Computed values

galena (lead sulphide) (Fm$\bar{3}$m, cubic), started as Pmmn by GGA-PBEsol (remark: doubtful) → κ$_l$,avg (300 K) 1.980 W/mK, directionally averaged lattice thermal conductivity at 300 K without isotope scattering 1.982 W/mK [experimental value: thermal conductivity 0.024 W/(cm K) (300 K)]
lithia (Fm$\bar{3}$m, cubic) by PET-MAD-S 1.6 (machine-learned potential) → κ$_l$,avg (300 K) 27.06 W/mK, directionally averaged lattice thermal conductivity at 300 K without isotope scattering 28.46 W/mK
AlBP$_2$ (P3m1, trigonal) by PET-OMAD-S (machine-learned potential) → κ$_l$,avg (300 K) 56.45 W/mK, 300 K lattice thermal conductivity (LTC) transverse to the c axis 60.08 W/mK, lattice thermal conductivity κ$_L$ along c at 300 K 49.21 W/mK, directionally averaged lattice thermal conductivity at 300 K without isotope scattering 57.31 W/mK
ScGaN$_2$ (P3m1, trigonal), at 5 GPa by PET-OMat-S (machine-learned potential) → κ$_l$,avg (300 K) 44.81 W/mK, 300 K lattice thermal conductivity (LTC) transverse to the c axis 48.87 W/mK, lattice thermal conductivity κ$_L$ along c at 300 K 36.69 W/mK, directionally averaged lattice thermal conductivity at 300 K without isotope scattering 46.21 W/mK
cubic spinel zinc indate by PET-OMAD-S (machine-learned potential) → κ$_l$,avg (300 K) 16.40 W/mK, directionally averaged lattice thermal conductivity at 300 K without isotope scattering 16.61 W/mK
cubic aluminium phosphide by GGA-PBEsol → κ$_l$,avg (300 K) 86.11 W/mK, directionally averaged lattice thermal conductivity at 300 K without isotope scattering 86.11 W/mK [experimental value: thermal conductivity 0.9 W/(cm K) (zincblende)]
BeTe (F-43m), at 1 GPa by PET-OMAD-S+D3(BJ) (machine-learned potential) → κ$_l$,avg (300 K) 103.3 W/mK, directionally averaged lattice thermal conductivity at 300 K without isotope scattering 177.2 W/mK
zinc-blende ZnS (F-43m), -2.4% uniaxial strain along [111] by PET-OMAD-S (machine-learned potential) → κ$_l$,avg (300 K) 44.12 W/mK, 300 K lattice thermal conductivity (LTC) transverse to the c axis 45.36 W/mK, lattice thermal conductivity κ$_L$ along c at 300 K 41.62 W/mK, directionally averaged lattice thermal conductivity at 300 K without isotope scattering 51.64 W/mK [experimental value: ZnS (cubic, F-43m): thermal conductivity 27 W/(m K) (single crystal, undoped); unstrained ZnS (F-43m): thermal conductivity 27 W/(m K) (m-ZnS grade); unstrained ZnS (cubic, F-43m): thermal conductivity 0.27 W/(cm K) (300 K)]
2H-aluminum nitride, -2% biaxial strain in the (0001) plane by PET-OMat-S (machine-learned potential) → κ$_l$,avg (300 K) 328.9 W/mK, 300 K lattice thermal conductivity (LTC) transverse to the c axis 339.6 W/mK, lattice thermal conductivity κ$_L$ along c at 300 K 307.5 W/mK, directionally averaged lattice thermal conductivity at 300 K without isotope scattering 329.4 W/mK [experimental value: unstrained AlN (P63mc): thermal conductivity 180 W/(m K) (substrate ceramic); unstrained AlN (hexagonal, P63mc): thermal conductivity 285 W/(m K); unstrained AlN (wurtzite, P63mc): thermal conductivity 260 W/(m K)]
rock-salt SrSe (Fm-3m) by GGA-PBEsol → κ$_l$,avg (300 K) 14.90 W/mK, directionally averaged lattice thermal conductivity at 300 K without isotope scattering 15.86 W/mK
GaAl$_3$Sb$_4$ (I$\bar{4}$2m, tetragonal) by PET-OMat-S (machine-learned potential) → κ$_l$,avg (300 K) 27.15 W/mK, 300 K lattice thermal conductivity (LTC) transverse to the c axis 27.59 W/mK, lattice thermal conductivity κ$_L$ along c at 300 K 26.26 W/mK, directionally averaged lattice thermal conductivity at 300 K without isotope scattering 27.58 W/mK
LiF (Fm-3m) by GGA-PBEsol → κ$_l$,avg (300 K) 12.57 W/mK, directionally averaged lattice thermal conductivity at 300 K without isotope scattering 12.65 W/mK [experimental value: thermal conductivity 0.113 W/(cm K) (single crystal, at 273 or 293 K)]
HfZrSi$_2$O$_8$ (I$\bar{4}$m2, tetragonal) by PET-MAD-S 1.6+D3(BJ) (machine-learned potential) → κ$_l$,avg (300 K) 18.31 W/mK, 300 K lattice thermal conductivity (LTC) transverse to the c axis 16.00 W/mK, lattice thermal conductivity κ$_L$ along c at 300 K 22.93 W/mK, directionally averaged lattice thermal conductivity at 300 K without isotope scattering 18.49 W/mK
NaLi$_2$Sb (Fm$\bar{3}$m, cubic), at 5 GPa by PET-MAD-S 1.6+D3(BJ) (machine-learned potential) → κ$_l$,avg (300 K) 11.04 W/mK, directionally averaged lattice thermal conductivity at 300 K without isotope scattering 11.95 W/mK
InAl$_2$As$_3$ (I$\bar{4}$m2, tetragonal) by PET-OMat-S+D3(BJ) (machine-learned potential) → κ$_l$,avg (300 K) 19.92 W/mK, 300 K lattice thermal conductivity (LTC) transverse to the c axis 22.78 W/mK, directionally averaged lattice thermal conductivity at 300 K without isotope scattering 19.94 W/mK
Sr$_2$ZnN$_2$ (I4/mmm, tetragonal), +0.75% biaxial strain in the (001) plane by PET-MAD-S 1.6 (machine-learned potential) → κ$_l$,avg (300 K) 5.000 W/mK, 300 K lattice thermal conductivity (LTC) transverse to the c axis 4.728 W/mK, lattice thermal conductivity κ$_L$ along c at 300 K 5.543 W/mK, directionally averaged lattice thermal conductivity at 300 K without isotope scattering 5.102 W/mK